First-principles data

[LDA] Bi1 Br6 K1 Mg1 (#149): formation enthalpy = -1.50 eV/atom
[HSE06+D3(BJ)] Se7 Te1 V1 W3 (#156): formation enthalpy = -0.61 eV/atom
[HSE06] CdAl4N4Te (R3m): formation enthalpy = -1.02 eV/atom
[PET-OMAD-S (machine-learned potential)] Ge5 Pb2 Sn1 (#35): formation enthalpy = 0.18 eV/atom
[HSE06] Ag3 In1 Sb2 (#139): formation enthalpy = 0.14 eV/atom
[PBEsol] Al2 In3 P4 Sb1 (#44): formation enthalpy = -0.26 eV/atom
[PET-OMat-S (machine-learned potential)] Cl6 Cs2 Li1 Sc1 (#164): formation enthalpy = -2.25 eV/atom
[r2SCAN+SOC] Cs4TlICl4 (I4/m): formation enthalpy = -1.93 eV/atom
[PBEsol] PtAg2In (I-4m2) (remark: doubtful: it relaxed to a cell whose proportions differ from the given one's by over 8%): formation enthalpy = -0.19 eV/atom
[PET-OMat-S (machine-learned potential)] BaSn2Ge2 (I4/mmm): formation enthalpy = -0.30 eV/atom
[rev-vdW-DF2] Al1 Cu2 S1 Se3 Tl1 (#1) (remark: doubtful: it includes the strain energy of another functional's geometry): formation enthalpy = -0.45 eV/atom
[SOGGA] WRuNi2 (I4/mmm): formation enthalpy = -0.03 eV/atom
[r²SCAN] Ge1 Pt1 S1 (#29): formation enthalpy = -0.69 eV/atom
[SevenNet-0 (machine-learned potential)] C3 Nb1 Ti5 (#157): formation enthalpy = -0.72 eV/atom
[rMS-RPBEl] Cu1 La2 Os1 Si6 (#38) (remark: doubtful: it includes the strain energy of another functional's geometry): formation enthalpy = -0.52 eV/atom
[r²SCAN] Al1 Ba4 Ga1 In2 O10 (#44): formation enthalpy = -2.64 eV/atom